According to rev-vdW-DF2, Sn<sub>2</sub>Nb<sub>2</sub>S<sub>5</sub>Se<sub>3</sub> (Cm) has a formation energy of -0.69 eV/atom.
At the PBEsol level, the MnP-type CrP (001) surface (5.9 Å film) (remark: doubtful) shows a mean distance to the nearest neighbour of 2.269 Å, a distance between the film's outermost nuclei of 4.992 Å and a shortest distance between two atoms of 2.257 Å.
At the r2SCANh level, the point defect Bi<sub>S</sub> in S (P3<sub>1</sub>21) (1 in 27) (remark: doubtful) shows a computed widest gap near the Fermi level of 1.821 eV. As measured, undoped S (Fddd) has a band gap of 2.65 eV (direct).
At the PBE level, the point defect Ga<sub>Zn</sub> in B2 ZnMn (Pm-3m) (1 in 16) shows a lattice constant a of 3.025 Å, a mean distance from the doped site to its 8 nearest neighbours of 2.617 Å and a change in volume per atom of 0.221 %.
According to HSE06, a (001) film of MgO (about 10 Å thick) has a computed smallest direct gap of 4.965 eV.
At the PBE level, SnRbCsClI<sub>5</sub> (Imm2) shows a volume of 46.3 Å³/atom.
According to r2SCAN+D4, a sheet of Sb<sub>2</sub>Se<sub>2</sub>Te (R-3m) (1 layer) has a formation energy of -0.15 eV/atom.
According to PBEsol, the (010) surface of Ag2GeS3 (Cmc21) (6.9 Å film) has an ionization potential of 5.71 eV.